With HSE06, we obtain for MoVRbO6 [#1] an electronic dielectric constant of 3.89, a lowest zone-centre optical mode frequency of 39 1/cm, a maximum zone-center phonon frequency with LO-TO splitting of 1024 1/cm, a max. principal BEC of Mo of 9.82 e and a largest principal refractive index of 2.03. Calculations on ZrCl [#166] with optB86b-vdW yield a heat of formation of -1.47 eV per atom. When it is measured, the formation enthalpy is -63 kcal/mol, or -1.37 eV/atom (single crystal, 298.15 K). With r2SCAN, from the optical spectrum, we obtain for ZnAl [R-3m] a ħω_p (Drude) of 10.43 eV. With vdW-DF-cx, we obtain for BiK [#123] a heat of formation of -0.36 eV per atom.